DFT results

Formula; Symmetry; System; Theory; Remark; Result
Mg3Y2O6; R3m, no. 160; -; GW (G₀W₀@HSE06); -; theoretical minimum direct energy gap 4.355 eV
TiPt2S5Se; Cm; +0.75% uniaxial strain along [100]; PET-OMat-S+D3(BJ) (machine-learned potential); -; mean atomic volume 18.4 Å³ per atom
SnTeS4; P-1, no. 2; -0.5% biaxial strain parallel to (100); rev-vdW-DF2; -; "hole effective mass (harmonic mean over directions) 0.900 mₑ; total energy per atom referenced to zero strain 0.317 meV per atom; average in-plane stress (tensile positive) -0.330 GPa"
BaCdTiSe4; P21/m; +2% biaxial strain in the (100) plane; r2SCAN; -; "hole effective mass (harmonic mean over directions) 1.170 mₑ; total energy per atom referenced to zero strain 2.351 meV per atom; average in-plane stress (tensile positive) 0.666 GPa"
Ti3MoSi4; Pmmm; -; r2SCAN; -; "lattice parameter a 3.522 Å; lattice constant b 4.351 Å; unit-cell edge length c 7.514 Å; D_calc 5.074 g cm⁻³; mean nearest-neighbor separation 2.571 Å; smallest first-neighbour distance of titanium 2.567 Å"
C14 Mo2Co3Si; -; -; HSE12s; -; mean atomic volume 11.6 Å³ per atom
Zr5CrN6; C2/m, no. 12; -; SevenNet-0 (machine-learned potential); not the ground state; "Hill shear modulus 74.64 GPa; isotropic Young's modulus in the Voigt–Reuss–Hill (VRH) scheme 203.3 GPa; Poisson's ratio (Voigt–Reuss–Hill average) 0.362; longitudinal sound velocity v_l (polycrystalline) 7.081 km/s; v_t (polycrystal) 3.294 km/s; elastic Debye temperature θ_D 483.6 K"
magnesium chloride; -; sheet, biaxially strained in plane by +0.5%; LDA; -; "hole effective mass (harmonic mean over directions) 0.868 mₑ; total energy per atom referenced to zero strain 0.111 meV per atom; mean in-plane 2D stress (positive = tensile) 0.262 N/m"
TiNb2TaC4; P2/m, no. 10; -; PBEsol; -; formation enthalpy -0.75 eV per atom
SrAg2Pt; Cmcm, no. 63; lattice parameters set to SrMg2Pt values; LDA; -; average DOS within approximately ±0.2 eV of the Fermi level 0.334 states/eV per atom
VIn3O6; R3, no. 146; spin-restricted; PBEsol; -; theoretical E_g 0.00 eV
RbFeO6I; P312, no. 149; at p = 5 GPa; r2SCAN; -; theoretical E_g 0.89 eV